1. P-segregated Σ5(310) GB in Pd: our DFT code (PBE) γGB -0.104 J/m², average segregation energy -1.54 eV per solute, segregation energy of the least strongly bound solute atom -1.54 eV, grain boundary excess length 0.694 Å
2. Cu Σ5(310) with B and Mg: DFT-PBE γGB -0.648 J/m², average segregation energy -0.988 eV per solute, segregation energy of the least strongly bound solute atom -0.648 eV, grain boundary excess length 1.22 Å
3. Cu Σ5(310) with Y: VASP (PBEsol) γGB -0.662 J/m², average segregation energy -2.13 eV per solute, segregation energy of the least strongly bound solute atom -2.13 eV, grain boundary excess length 1.35 Å
4. Σ11(113) boundary in aluminum decorated with two atoms of carbon: our DFT code (PBE) γGB -0.143 J/m², work per unit area to separate the interface into two free surfaces 1.62 J/m², grain boundary excess length 0.322 Å
5. V Σ3(112) with two B: our DFT code (PBE) γGB -1.72 J/m², average segregation energy -1.28 eV per solute, embrittlement potency 0.127 eV per solute
6. Σ3(112) boundary of Ta containing two C solutes: our DFT code (PBE) γGB -0.534 J/m², average segregation energy -0.612 eV per solute, embrittlement potency -0.627 eV per solute
7. Ti Σ7(21-30) GB + 2Ni: DFT-PBE γGB -0.186 J/m², average segregation energy -0.924 eV per solute, segregation energy of the least strongly bound solute atom -1.06 eV, grain boundary excess length 0.688 Å
8. Pd Σ11(113) with Y: VASP (PBEsol) γGB 0.235 J/m², average segregation energy -0.317 eV per solute, segregation energy of the least strongly bound solute atom -0.317 eV, grain boundary excess length 0.719 Å
9. Σ5(310) Co boundary containing B and Zr solutes: our DFT code (PBE) γGB -1.26 J/m², average segregation energy -1.54 eV per solute, grain boundary excess length 1.22 Å
10. Bi-segregated Σ5(310) GB in Ni: our DFT code (PBE) γGB -0.008 J/m², average segregation energy -1.57 eV per solute, embrittlement potency 1.73 eV per solute, segregation energy of the least strongly bound solute atom -1.57 eV
11. Σ5(210) Ag boundary containing B and Be solutes: VASP (PBEsol) γGB 0.062 J/m², work per unit area to separate the interface into two free surfaces 2.11 J/m², grain boundary excess length 0.655 Å
12. S-doped V Σ3(112) grain boundary: DFT-PBE γGB 0.028 J/m², average segregation energy -0.306 eV per solute, segregation energy of the least strongly bound solute atom -0.306 eV, grain boundary excess length 0.483 Å